Q: What does HSE give for Nb₅RuSiGe in P4̄m2 (2 + 2 superlattice)?
A: The electronic DOS in a window of about ±0.4 eV centered on the Fermi energy is 0.342 states/eV per atom.

Task: estimate the r²SCAN+SOC result for NbW₅ in C2/m.
Answer: electronic DOS in a window of about ±0.4 eV centered on the Fermi energy 0.363 states/eV per atom